Simulation summary

formula, symmetry, system, method, remark, surface energy [J/m2]
potassium thallium sulfide KTlS, P21/m, "(100) surface plane, 11.1 Å slab", r2SCAN+SOC, -, 0.20
potassium palladium sulfide K2PdS2, Cmc21, "(010) surface plane, 22.9 Å slab", PET-MAD-S 1.6 (machine-learned potential), -, 0.62
intermetallic VNi2Zn (110) surface, P4/mmm, 7.2 Å slab, HSE06, doubtful: it includes the strain energy of another functional's geometry, 2.22
lithium strontium tin selenide Li2SrSnSe4, I-42m, "(100) surface plane, 10.5 Å slab", PBEsol+D3(BJ), doubtful: it includes the strain energy of another functional's geometry, 0.69
Ca5PdAg4, P4/mmm, "(110) surface, 5.1 Å film", PET-OMAD-S (machine-learned potential), -, 0.55
intermetallic CaPtGa2 (001) surface, Cmcm, 13.8 Å slab, BEEF-vdW, doubtful: it includes the strain energy of another functional's geometry, 0.96
indium gold cobalt antimonide In2AuCoSb2, R-3m, "(11-20) surface plane, 6.7 Å slab", r2SCAN, -, 0.69
WSTe (001) surface, F-43m, 15.2 Å slab, HSE06, doubtful: it includes the strain energy of another functional's geometry, 0.37
foordite tin niobate (001) surface, -, 5.6 Å slab, r2SCAN+D3(BJ), doubtful: it includes the strain energy of another functional's geometry, 0.65
ordered Ba0.5Sr0.5Au2 (11-20) surface, P6/mmm, 7.1 Å slab, HSE06, doubtful: it includes the strain energy of another functional's geometry, 0.69
BaZnGa, P63/mmc, "(11-20) surface, 10.9 Å film", TM, doubtful: it includes the strain energy of another functional's geometry, 0.81
ordered Mg0.4Cd0.6S0.8Se0.2 (11-20) surface, R3m, 4.1 Å slab, MS-PBEl, doubtful: it includes the strain energy of another functional's geometry, 0.31
lanthanum cobalt antimonide LaCoSb2, P4/nmm, "(101) surface plane, 11.9 Å slab", r2SCAN, -, 0.79
intermetallic MgBi2 (001) surface, C2/m, 8.6 Å slab, LDA, -, 0.36
magnesium orthogermanate (010) surface, Pbam, 13.5 Å slab, rigid-ion Morse (force field), -, 1.59
sodium lanthanum chloride Na3LaCl6, R-3, "(11-20) surface plane, 10.5 Å slab", PET-OMAD-S (machine-learned potential), -, 0.19
ytterbium copper antimonide YbCuSb, P63mc, "(11-20) surface plane, 4.5 Å slab", SevenNet-l3i5 (machine-learned potential), -, 0.66
intermetallic La2Au2Al (100) surface, P4/mbm, 11.8 Å slab, optB88-vdW, doubtful: it includes the strain energy of another functional's geometry, 1.38
ZrAu2Al2, P4/nmm, "(100) surface, 4.1 Å film", HSE06, doubtful: it includes the strain energy of another functional's geometry, 1.31
intermetallic Ba8La (100) surface, I4/mmm, 12.6 Å slab, WC, doubtful: it includes the strain energy of another functional's geometry, 0.61
lanthanum rhodium aluminum germanide La2RhAl4Ge2, I4/mmm, "(100) surface plane, 6.4 Å slab", N12, doubtful: it includes the strain energy of another functional's geometry, 1.34
strontium hafnium tin oxide Sr2HfSnO6, I4/m, "(100) surface plane, 5.7 Å slab", SevenNet-0 (machine-learned potential), -, 0.92
lead cadmium telluride PbCd4Te5, Imm2, "(100) surface plane, 9.2 Å slab", HSE06, -, 0.19
iridium bismuth phosphide IrBiP, P21/c, "(001) surface plane, 8.8 Å slab", mBEEF, doubtful: it includes the strain energy of another functional's geometry, 1.17